Task: estimate the transition-state theory on ωB97M-V//r2SCAN+rVV10 result for the reaction C5H9O2* + H* → tBuCOOH at a full inhibitor layer of pivalic acid (bound by tBuCOOH + OH* → C5H9O2* + H2O; 2.8 per nm²) on amorphous SiO2 with 4.1 OH per nm² (1.45 nm² cell) (remark: r2SCAN+rVV10 missed its lab check on layers' densities and losses; one patch of a glass that a learned potential made; the slab has a lower form; with estimated vibrations).
Answer: activation energy from the local Arrhenius slope for gaseous product desorption at 250 °C 0.76 eV and decadic logarithm of the rate constant for release of the gaseous product from the surface in s⁻¹ at 250 °C 9.6